Simulation summary

| crystal | space group | case | method | d_max from Au to its first coordination shell [Å] | mean ε_trans [%] |
|---|---|---|---|---|---|
| palladium gold tin antimonide (PdAuSn₄Sb₄) | C222 | +2.4% uniaxial strain along [010] | PBEsol | 2.916 | -0.684 |